MEAM (force field) gives an iron(001) slab (Fm-3m) (slab thickness = 18.7 Å) a surface energy of 2.35 J/m2. Measurements on Fe (phase not stated) find a mean surface energy of 1.915 J/m² (at high temperature, zero creep).

PET-MAD-S 1.6 (machine-learned potential) gives the (110) surface of RbBr (Pm-3m) (11.2 Å film) a surface energy of 0.19 J/m2.

LDA gives a (111)-oriented surface of strontium cobalt hydride (Sr2CoH6) (Fm-3m) (slab thickness = 17.2 Å) (remark: doubtful: it includes the strain energy of another functional's geometry) a surface energy of 0.73 J/m2.

LDA (VWN) gives the (10-11) surface of rhombohedral Bi (R-3m) (7.6 Å film) (remark: doubtful: it includes the strain energy of another functional's geometry) a surface energy of 0.46 J/m2. In experiments on Bi (phase not stated), the mean surface energy is 0.55 J/m² (523 K, approximate value).

r2SCAN gives a (110)-oriented surface of Ca-La-Cd compound CaLaCd2 (Fm-3m) (slab thickness = 8.1 Å) (remark: doubtful: it includes the strain energy of another functional's geometry) a surface energy of 0.82 J/m2.

PET-OMAD-S (machine-learned potential) predicts that a D03 TaW3(110) slab (slab thickness = 9.0 Å) has a surface energy of 3.33 J/m2.

PBE predicts that a W2CO(11-20) slab (P3m1) (slab thickness = 5.9 Å) (remark: doubtful: it includes the strain energy of another functional's geometry) has a surface energy of 1.03 J/m2.

MEAM (force field) gives a (010)-oriented surface of Co-Fe compound CoFe (Cmmm) (slab thickness = 11.9 Å) a surface energy of 2.22 J/m2.

PBEsol predicts that a molybdenum mononitride(10-10) slab (P63/mmc) (slab thickness = 12.3 Å) has a surface energy of 2.32 J/m2.

PBE gives a (001)-oriented surface of galena (lead(II) sulfide) (Fm-3m) (slab thickness = 6.0 Å) a surface energy of 0.10 J/m2.

PBE predicts that the (110) surface of TaC (F-43m) (8.5 Å film) (remark: doubtful: it includes the strain energy of another functional's geometry) has a surface energy of 2.32 J/m2. Experimentally, TaC (phase not stated) has a mean surface energy of 1.29 J/m² (1373 K).

PBEsol gives a (11-20)-oriented surface of lithium tantalum niobium oxide (Li2TaNbO6) (R-3) (slab thickness = 5.2 Å) a surface energy of 0.96 J/m2.

revPBE predicts that a (110)-oriented surface of Pt-Al compound PtAl (P4/mmm) (slab thickness = 18.1 Å) (remark: doubtful: it includes the strain energy of another functional's geometry) has a surface energy of 0.62 J/m2.

PBEsol predicts that a magnesium metavanadate(010) slab (C2/m) (slab thickness = 6.9 Å) has a surface energy of 0.49 J/m2.

SevenNet-0 (machine-learned potential) predicts that a wurtzite cadmium oxide(11-20) slab (P63mc) (slab thickness = 3.6 Å) has a surface energy of 0.50 J/m2. When CdO (Fm-3m) is measured, the mean surface energy is 0.5 J/m² (rough surface enthalpy from heat of dissolution of powder, heat of solution calorimetry).

MEAM (force field) gives the (110) surface of Ni2Cu3 (I4/mmm) (7.0 Å film) a surface energy of 1.53 J/m2.